crystal & space group & functional & remark & enthalpy of mixing ΔH_mix from the Cmcm end members BaZn2Si2O7 and BaZn2Ge2O7 [meV atom⁻¹] \\
\hline
Zn2BaSiGeO7 & P21/m & HSE06 hybrid DFT & doubtful: it includes the strain energy of another functional's geometry & 0.138 \\